First-principles data

Within HSE06@PBE, a two-dimensional (2D) nanosheet of antimony(III) iodide (SbI3) (+0.8% biaxial strain in its plane) is found to have a calculated minimum direct band gap of 3.002 eV.

Within DFT-HSE06, HfGe2SiO8 (space group #156) is found to have a calculated minimum direct band gap of 5.119 eV.

NbTaK6O16 (space group #5) was studied in HSE06@PBE, where its calculated minimum direct band gap equals 5.333 eV.

Ba2CaTi3O9 (space group Cmmm) (+2.4% shear strain between [001] and [100]) was studied in HSE06+D3(BJ)-ATM, where its calculated minimum direct band gap equals 3.337 eV.